AlGa2InP4 (Cm, No. 8), +1% (010) biaxial strain by GFN1-xTB (tight binding) → volume 23.2 Å³ per atom
defect chalcopyrite Ga2ZnS4 (I-4, No. 82), +0.5% [100] uniaxial strain by PET-OMAD-S (machine-learned potential) → volume 20.4 Å³ per atom
NbTaLi2O6 (C2/m, No. 12) by DFT-PBEsol → volume 11.9 Å³ per atom
antifluorite Mg2Ge (Fm-3m, No. 225) by PET-OMat-S (machine-learned potential) → volume 22.0 Å³ per atom